[r²SCAN] amorphous InGaZnO4 quenched at 270 K/ps, O atom (bonded to 1 In, 1 Ga and 2 Zn; 3.22 Å from the defect) at interstitial H (charge +1; as a hydroxyl; nearest metals Zn at 2.4 Å, Zn at 2.5 Å, Zn at 2.6 Å, Ga at 2.6 Å and In at 2.6 Å) (remark: such values missed their lab check; a learned potential made the glass): ¹⁷O quadrupole coupling C_Q (eQV_zz/h) = 2.81 MHz, quadrupolar asymmetry parameter η_Q = 0.43